Simulation summary

| formula | symmetry | theory | result | experiment |
|---|---|---|---|---|
| YAP (YAlO₃) | - | r2SCAN+D4 | orientation-averaged shear modulus G 128 GPa; E (polycrystalline average) 319 GPa; isotropic Poisson's ratio 0.250; single-crystal elastic constant C11 322 GPa; single-crystal elastic constant C12 139 GPa; single-crystal elastic constant C13 134 GPa | - |
| rock-salt VN | Fm-3m | HSEsol | single-crystal elastic constant C33 700 GPa; single-crystal elastic constant C44 149 GPa; single-crystal elastic constant C66 149 GPa | VN (cubic, Fm-3m): C44 138 GPa (epitaxial single-crystal film on MgO(001), 1.2 um thick, SAW velocity directional variation) |